{"compound": "CH3N(C)CH2* → CH3N(C)CH* + H* on Ru(0001)", "method": "RPBE//rev-vdW-DF2", "activation barrier from the adsorbed reactant [eV]": 0.71}
{"compound": "NBN* → BN* + N* on Mo(321)", "method": "rev-vdW-DF2", "remark": "this method missed its lab check", "activation barrier from the adsorbed reactant [eV]": 0.92}